First-principles data

## Mg$_2$STe [R3m]
r²SCAN+rVV10 shifted to the HSE06 gap results
ordinary refractive index at 589 nm: 2.27
RI at 589 nm (along c): 2.28